DFT results

AgAlZr2O6 [Pmm2, orthorhombic], at 5 GPa by HSE06@PBE => theoretical lowest direct band-gap energy E_dir 3.216 eV
MgCd2ZnSe4 [I-4, tetragonal], +2.4% biaxial strain in the (001) plane by GLLB-SC => theoretical lowest direct band-gap energy E_dir 2.072 eV
Sc3AlO6 [R3, rhombohedral], on the lattice of In3AlO6 by hybrid DFT (HSE06) => theoretical lowest direct band-gap energy E_dir 6.002 eV
Si3C5, nanosheet by DFT-PBEsol => theoretical lowest direct band-gap energy E_dir 1.045 eV
PbSi5N8 [I-4, tetragonal] by DFT (r2SCAN) => theoretical lowest direct band-gap energy E_dir 2.815 eV
MgHgSeTe [R3m, rhombohedral] by DFT (LDA) => theoretical lowest direct band-gap energy E_dir 0.338 eV
HfTi3O8 [Pmmm] by DFT-PBEsol => theoretical lowest direct band-gap energy E_dir 1.810 eV
KMgF3 fluoroperovskite by HSE06@PBE => theoretical lowest direct band-gap energy E_dir 9.470 eV
ZrSiC2 [P3m1] by LAK => theoretical lowest direct band-gap energy E_dir 1.192 eV
In3Ga2P3As2 [R3m], at 1 GPa by B3LYP => theoretical lowest direct band-gap energy E_dir 1.176 eV
GeSiN2O [Cm, monoclinic], +3% uniaxial strain along [010], other dimensions held by HSE06@PBE => theoretical lowest direct band-gap energy E_dir 4.623 eV
PbFBr [P4/nmm] by RPBE => theoretical lowest direct band-gap energy E_dir 2.337 eV
SnGeSb4Se8 [Cm] by DFT (r2SCAN) => theoretical lowest direct band-gap energy E_dir 0.369 eV
InAl3O6 [R-3, rhombohedral], on the lattice of GaAl3O6 by r²SCAN0 => theoretical lowest direct band-gap energy E_dir 8.052 eV
Lu2YSc3O9 [P3m1, trigonal], +3% biaxial strain in the (0001) plane by AM05 => theoretical lowest direct band-gap energy E_dir 3.612 eV
SnO [Pmn21, orthorhombic] by r²SCAN+rVV10 => theoretical lowest direct band-gap energy E_dir 2.313 eV [measured: SnO (P4/nmm): smallest direct gap = 2.5 eV]